DFT results

amorphous oxide of Ga and Zn in the atomic ratio 1:5, Zn atom (neighbours O at 1.91, 2.01 and 2.13 Å; H at 1.63 Å; nearest metal Zn at 2.69 Å; 1.63 Å from the defect) at an O vacancy holding one H (charge -1; as H on metal; the missing O was bonded to 1 Ga and 2 Zn; nearest metals Ga at 1.5 Å, Zn at 1.5 Å, Zn at 1.9 Å, Zn at 3.1 Å and Zn at 3.2 Å) by LAK ΔSCF on r2SCAN geometries (remark: not checked against measurements; a learned potential made the glass; it may ionize in a larger cell; metals trap two of the electrons, and in HSE06 such forms are almost never as stable as charge +1; without the cell's charged background, about 0.2 eV higher per unit of positive charge) → ΔE_B(Zn 2p) with respect to the pristine-film Zn average -0.43 eV
amorphous oxide of In and Zn in the atomic ratio 1:2, Zn atom (neighbours O at 1.93, 1.94, 2.01 and 2.05 Å; nearest metal Zn at 2.85 Å; 2.39 Å from the defect) at interstitial H (charge +1; as a hydroxyl; nearest metals Zn at 2.4 Å, Zn at 2.4 Å, Zn at 2.5 Å, Zn at 2.6 Å and In at 2.8 Å) by HSE06 ΔSCF on r2SCAN geometries (remark: not checked against measurements; a learned potential made the glass; without the cell's charged background, about 0.2 eV higher per unit of positive charge) → ΔE_B(Zn 2p) with respect to the pristine-film Zn average 0.37 eV